At the optB88-vdW level, silver sulfide bromide (Ag$_{3}$SBr) (R32, no. 155) (remark: doubtful: it includes the strain energy of another functional's geometry) shows a total-energy difference E − E_R3 of 17.26 meV atom⁻¹.